Computed values

With r²SCAN, we obtain for the yttrium–vacancy pair moving on the zirconium sublattice in tetragonal zirconia [P4_2/nmc] (tetragonal, net charge -5) (remark: r2SCAN's barrier changed by -0.88 eV from the smaller supercell to the larger, so it may not be converged in the cell's size; The guest and the vacancy have formal charges of one sign, so they may repel, and be kept together only by the definition; With this defect the whole of the smaller supercell can distort from the tetragonal structure, and fall in r2SCAN by 0.9 eV; The lowest form's or the saddle's largest moves, in the smaller cell and then in HSE06, add up to over 0.8 Å, so HSE06's value is less sure) a migration barrier in the (0 0 1) plane of 3.20 eV and a max. ETS over solute jumps of 3.20 eV.
With r2SCAN+rVV10 with HSE06 band edges, we obtain for As on Se's site in Ag3AsSe4 [Pmn21] (site 2a at 0 0.81 0.05, in the growth that favours it most) (remark: further charges may be stable) a defect formation energy E^f for a mid-gap Fermi level of 1.27 eV.
Calculations on a neutral vacant aluminum site in L12 Cu3Al (aluminum chemical potential at its upper limit) with r²SCAN yield a defect formation energy (no ionic relaxation) of 1.83 eV and a total magnetic moment change ΔM of 0.0 μ_B.
Calculations on a native titanium interstitial in monoclinic hafnium titanate [P2/c] with r2SCAN with HSE06 band edges (remark: further charges may be stable) yield an unpaired-electron count n_unp at a net charge of +4 of 0.00, an unpaired-electron count n_unp at a net charge of +3 of 1, an unpaired-electron count n_unp at a net charge of +2 of 2, an unpaired-electron count n_unp at a net charge of +1 of 1 and an unpaired-electron count n_unp at a net charge of 0 of 0.00.
Calculations on Sr vacancy in SrIn2Se4 [Fddd] (site 8b at 0.12 0.12 0.62) with r2SCAN+rVV10 with HSE06 band edges yield an E(2+/0) - E_VBM of 0.60 eV, an E_CBM - E(2+/0) of 1.96 eV, an acceptor ionization energy (0/-) of 0.86 eV, an E_CBM - E(0/-) of 1.69 eV, an E(-/2-) - E_VBM of 0.86 eV and an E_CBM - E(-/2-) of 1.69 eV.
Calculations on chromium incorporated on the cadmium sublattice in orthorhombic Cd4TeSe3 [Pmm2] (2h position, fractional coordinates 0.5, 0.26, 0.54) with r2SCAN+rVV10 with HSE06 band edges yield a luminescence band width at 300 K for capture of an electron by the defect with charge +1 of 0.30 eV.
With HSE06, we obtain for a vacant oxygen site in tetragonal Tb2Ti2O5S2 [I4/mmm] (8g site at (0, 0.5, 0.1)) (remark: further charges may be stable; 4f levels left out) an E(2+/+) - E_VBM of 1.37 eV, an E_CBM - E(2+/+) of 0.52 eV, an E(+/0) - E_VBM of 1.81 eV and a donor ionization energy (+/0) of 0.08 eV.
With HSE06, we obtain for the (101) surface of FeAl3 [P42/mnm] (ending in half a plane of Al over Al and Al, from the bulk band edges) a VBM depth below vacuum of 4.31 eV.